At the PBEsol with spin–orbit coupling level, monoclinic Hf2Zr2C3 (C2/m, #12) shows a superconducting temperature at other mu star (0.10) of 0.16 K and a superconducting temperature at other mu star (0.16) of 0.00 K.